Simulation summary

Within DFT (PBEsol), Pd$_{3}$Ag$_{2}$Sb (Cmmm) (remark: doubtful: it relaxed to a cell whose proportions differ from the given one's by over 8%) is found to have a formation energy from the elements of -0.23 eV/atom.
La$_{2}$FeIr$_{4}$Pb$_{3}$ (P-4m2) was studied in optB88-vdW (remark: doubtful: it includes the strain energy of another functional's geometry), where its formation energy from the elements equals -0.03 eV/atom.
Within SCAN, Pb2HgS3 (Immm) (remark: doubtful: it includes the strain energy of another functional's geometry) is found to have a formation energy from the elements of -0.38 eV/atom.
ordered PbI$_{1.5}$Br$_{0.5}$ (P-3m1) was studied in r2SCAN meta-GGA, where its formation energy from the elements equals -0.75 eV/atom.
Within SevenNet-0 (machine-learned potential), MnCo (R-3m) (remark: not the ground state) is found to have a formation energy from the elements of 0.00 eV/atom.
NiSi2 (Pnnm) was studied in rSCAN (remark: doubtful: it includes the strain energy of another functional's geometry), where its formation energy from the elements equals -0.15 eV/atom. In the lab, NiSi2 (Fm-3m) shows a formation enthalpy of -94.2 kJ/mol (298 K).
Within DFT-LDA, CaRuO$_{4}$ (I4$_{1}$/amd) (remark: doubtful: it includes the strain energy of another functional's geometry) is found to have a formation energy from the elements of -1.87 eV/atom.
Within PET-OMat-S (machine-learned potential), HgZnSeTe (R3m) is found to have a formation energy from the elements of -0.36 eV/atom.
Within SCAN, Mg$_{2}$RhCuO$_{6}$ (R3) (remark: doubtful: it includes the strain energy of another functional's geometry) is found to have a formation energy from the elements of -1.62 eV/atom.
PbSn$_{2}$HgSe$_{4}$ (Imma) (ordered, space group Imma, 62% unlike pairs) was studied in SCAN (remark: doubtful: it includes the strain energy of another functional's geometry), where its formation energy from the elements equals -0.32 eV/atom.
WMo$_{2}$S$_{2}$Se$_{2}$Te$_{2}$ (P3m1) (ordered, space group P3m1, 4% unlike pairs) was studied in r²SCAN+rVV10, where its formation energy from the elements equals -0.62 eV/atom.
SrIr4P3 (P4/mmm) was studied in rSCAN (remark: doubtful: it includes the strain energy of another functional's geometry), where its formation energy from the elements equals -0.75 eV/atom.